DFT results

- Cs2Mg(SeO4)2·6H2O in P21/c: r²SCAN computed band gap 4.91 eV
- Si2BP in I-42d: HSE computed band gap 0.95 eV
- merwinite (tricalcium magnesium disilicate): r²SCAN computed band gap 5.83 eV
- indium(II) selenide in I4/mmm, start: HSE06: GW (G₀W₀@HSE06) computed band gap 0.24 eV [lab value: InSe (ε and β): band gap = 1.25 eV (298 K, direct, approximate)]